DFT results

Q: What does CCSD(T)//ωB97X-D3(BJ) give for the gas-phase dissociative ionization e⁻ + CF3CF=CH2 → CF3⁺ + CH2=CF + 2 e⁻ (parent molecule: 2,3,3,3-tetrafluoropropene)?
A: The reaction threshold energy from thermochemistry at 0 K is 13.64 eV.

Task: estimate the r2SCAN + Kubo-Greenwood on PBEsol geometries result for O atoms randomly occupying interstitial sites in copper in Fm3̄m, No. 225 (concentration of 5.8 per 100 host sites, no thermal vibrations, isotropic average) (remark: not checked against measurements).
Answer: ρ_res 39.1 uOhm cm and specific residual resistivity of the defects ρ_0/c 6.8 μΩ cm per % of sites

Task: estimate the HSE06 + transition-state theory with r2SCAN prefactors result for oxygen vacancy in low-density amorphous InGaZnO₄ (4.75 g/cm³) (168-atom supercell, sample 8) (remark: a learned potential made the glass; not checked against measurements; corrected for the glass's own relaxation; a lower path may be missing).
Answer: log10 of the defect diffusivity in cm²/s, charge +2, 100 °C -23.0, log10 of the defect diffusivity in cm²/s, charge +2, 200 °C -18.5, log10 of the defect diffusivity in cm²/s, charge +2, 300 °C -15.6 and log10 of the defect diffusivity in cm²/s, charge +2, 400 °C -13.6

Q: What does r2SCAN+rVV10 give for a 3-atom Ru cluster on bare NiSi(010), in the setting Pnma, whose b is the shortest axis (lowest-energy configuration found, surface reaction allowed) (remark: may include a change of the surface itself; it reacts with the surface, and a lower structure may well be missing; the thin slab distorts; the surface is metastable, as it has a lower form)?
A: The smallest Ru-Ru separation within the cluster is 2.87 Å, the shortest bond length to surface Si is 2.28 Å, the sum of the Bader charges of the cluster atoms is -2.27 e, the total Hirshfeld spin moment of the cluster is 0.0 μ_B and the cluster adhesion energy referenced to the unrelaxed gas-phase cluster in its supported shape (positive means bound) is 18.10 eV.

Task: estimate the r²SCAN result for a substitutional nickel impurity at the gallium site (NiGa) in β-gallium(III) oxide (octahedral Ga site, charge -1, 2 unpaired electrons).
Answer: interatomic distance r between Ni and its 5th–6th closest O atoms 2.13 Å and Ni–O stretching force constant for the 5th to 6th nearest O atoms 1.6 eV/Å²

Q: What does optB88-vdW//r2SCAN+rVV10 give for the reaction [CH3S]* + Mo(CO)6 → [CH3S]Mo(CO)5* + CO at a full inhibitor layer of methanethiol (bound by MeSH → CH3S* + ½ H2; 7.8 per nm²) on Mo(110) (clean surface) (cell footprint 1.54 nm²) (remark: not checked against measurements; a product has no bond to the surface, and might desorb)?
A: The reaction energy from the separated reactants to the adsorbed products is 0.56 eV and the reaction energy between isolated reactants and isolated products is 0.80 eV.

Q: What does GGA-PBEsol give for o-ZrO₂ (Pca2₁, polar) with 1.56% of O sites vacant and uncompensated (monodomain (111) film under 0% biaxial epitaxial strain, Zr₃₂O₆₃ cell, long axis along 1, polarization (relative to fluorite) along 3) (remark: not checked against measurements)?
A: The piezoelectric tensor element e33 is -1.73 C/m², the piezoelectric tensor element e31 is -1.44 C/m², the piezoelectric tensor element e32 is -1.76 C/m², the piezoelectric tensor element e15 is -0.23 C/m² and the piezoelectric tensor element e24 is 0.77 C/m².

Q: What does transition-state theory on rev-vdW-DF2//r2SCAN+rVV10 give for the reaction O-AlCl2* + H2O → O-AlCl(OH)* + HCl (co-reactant's ligand exchange; following O-H* + AlCl3 → O-AlCl2* + HCl; the grafted Al is bonded to one O and one OH of the surface) on α-cristobalite SiO₂(101) terminated by 4.9 non-geminal single silanol groups per nm² (cell cross-section 1.63 nm² parallel to the surface) (remark: r2SCAN+rVV10 missed its lab check on barriers; a higher saddle may lie on the way; the products lie above the transition state)?
A: The log10 k (s⁻¹) for barrier crossing from the adsorbed state, 400 °C is 4.2.